DFT results

Calculations on Bi2HfO4Se in No. 7 with r2SCAN+rVV10 yield a magnetic moment of 0.00 μ_B/atom.

Calculations on LaReSi in No. 129 (spin polarization neglected) with PBE yield a theoretical E_gap of 0.00 eV.

Calculations on tungsten sulfoselenide in No. 160 with vdW-DF-cx yield a theoretical monolayer E_g,dir − E_g of 0.00 eV, an ionisation energy of a free-standing layer of 5.54 eV, a work function difference ΔΦ between the two faces of a free-standing layer of 0.71 eV, a theoretical band gap shift of the free-standing single layer relative to the bulk of 0.91 eV and a net magnetic moment per unit area of a freestanding monolayer of 0 μB per nm².

With HSEsol, we obtain for Fr2TlScCl6 in Fm-3m a cell volume per atom of 33.3 A^3/atom.

Calculations on FeN2Th in No. 123 with r2SCAN yield a maximum local magnetic moment of 2.46 μB, a saturation magnetisation μ_0M_s of 0.61 T, a spin polarization ratio at the Fermi energy (absolute value) of 38 % and an energy of the lowest non-ferromagnetic order relative to the ferromagnetic state of 23 meV per magnetic atom.

Calculations on Y3BiS6 in P21/m with r2SCAN+D4 yield a density of 4.12 g/cm3 and a decomposition energy (negative if stable) of 63 meV/atom.

With r2SCAN, we obtain for ZnNi(CN)2 in C2/c a magnetic moment of 0.00 μ_B/atom.

With PBE, we obtain for BaCe3Cl4O4 in No. 99 a formation energy of -2.96 eV/atom.